a shorted capacitor of polar (Pca21) Hf0.5Zr0.5O2 (001) between Zr(0001) electrodes, 8 cation planes thick, ordered alloy, hcp Zr strained to fit the film, abrupt single-domain model, polarization counted from cubic fluorite, polarized from bottom to top, with one O moved from the film's outermost layer into the electrode at the top interface, one per 79 Å², neutral cell | r2SCAN+rVV10 (remark: not checked against measurements; the electrode is strained by up to 6.6%; an electrode reconstructed) | number of electrons that the defect gives the bottom electrode's own atoms (Bader) -0.02 | number of electrons that the defect gives the top electrode's own atoms (Bader) -0.99 | Bader charge of the moved O -1.49 e | depth of the moved O past the electrode's first metal plane 1.06 Å